Crystal, System, Functional, Remark, Harmonic wavenumber (intensity-weighted mean) [cm-1]
clean Si(111)-2×2 with adatoms, "band of the rock of GeH3 bonded to Si (2 modes per cell) at the reacting site after the step GeH4(g) → GeH3* + H* (at an adatom and the nearest rest atom (bare Si and bare Si)), 1.5 nm² cell", rev-vdW-DF2, the product may have lower forms, 429